1. LaPt4In6 (space group I-42m): r²SCAN mean interband ε″ (800–2500 nm) 15
2. SnTe5 (space group C2/m): r2SCAN+rVV10 mean interband ε″ (800–2500 nm) 18